Calculated properties

compound & space group & method & result \\
\hline
Ba₂Bi₂S₅ & C2/m & r2SCAN+rVV10 & V/N 30 Å3/atom \\
Sr₂ZnSbAs & Cmc2₁ & r2SCAN+rVV10 & shortest Zn–As bond length 2.43 Å; shortest Zn–Sb bond length 2.63 Å; shortest Sr–As bond length 3.16 Å \\